Formula, Space group, Functional, Density of states at the Fermi level [per eV per atom]
trigonal Sr₃YTi₂O₉, P3̄m1, DFT (r2SCAN), 0.30